Computed values

| Compound | System | Theory | Remark | Fermi-level-independent charge state in the band gap of amorphous InGaZnO4 [e] |
|---|---|---|---|---|
| W-for-Ga substitution near the interface of a-SiO2 capping a-InGaZnO4 (model 2) | depth in a-InGaZnO4 = 4.0 Å, relative to interface 1 | DFT-r2SCAN | one site in one model; shallow levels aren't counted; includes a wider rearrangement of the stack | 3 |
| an O vacancy with added Cl near the interface of amorphous Al2O3 on amorphous InGaZnO4 | 0.4 Å into the amorphous Al2O3 from interface 2 | DFT-HSE06 | one site in one model; shallow levels aren't counted | 1 |